r2SCAN on HSE06 geometries run on wurtzite zinc oxide [No. 186], copper-vacancy pair (Cu_Zn–V_Zn), charge -1, spin 1, about Cs symmetry, nucleus: Zn with 4 O at 1.95 to 2.02 Å, 3.26 Å from the atom with the most spin, mean of 2 alike finished: quadrupole coupling eQVzz/h of ⁶⁷Zn = 8.87 MHz, net spin on the atom (in its Voronoi cell) = 0.005 electrons
PBEsol on HSE06 geometries run on InGaZnO4 [P2/m], Si on Ga's site next to a vacancy of Ga, Ga and Zn ordered in rows, charge -1, spin 1/2, about C1 symmetry, nucleus: Zn with 4 O at 1.97 to 2.00 Å, 2.0 Å from the atom with the most spin (remark: this charge is never the stable one) finished: quadrupole coupling eQVzz/h of ⁶⁷Zn = 8.36 MHz, net spin on the atom (in its Voronoi cell) = 0.018 electrons